Calculated properties

Calculations on the etch step (*O)2Si(OH)2 + HF(g) + NH3(g) → (*O)SiF(OH)2 + *OH + NH3(g) (HF breaking the Si-O back bond, with NH3 as the proton's relay) on amorphous SiO2 surface with an OH density of 4.1 nm⁻² (initial d(Si–O) = 1.60, 1.63, 1.64, 1.64 Å at one Si site, 1.45 nm² supercell) with r2SCAN+rVV10 (remark: one patch of a glass that a learned potential made; one site of one small amorphous model; the saddle covers only a later part of the step; the surface is metastable, as it has a lower form) yield a lower bound on the magnitude of the transition-state imaginary frequency of 94 cm⁻¹. With r2SCAN+rVV10, we obtain for the etch step (*Si)3SiH + H2O(g) + NH3(g) → (*Si)3Si(OH) + H2(g) + NH3(g) (H2O replacing H, with NH3 as the proton's relay) on Si(111), with one H on each top Si atom (1.15 nm² cell) (remark: the saddle covers only part of the step) a lower bound on the magnitude of the transition-state imaginary frequency of 361 cm⁻¹.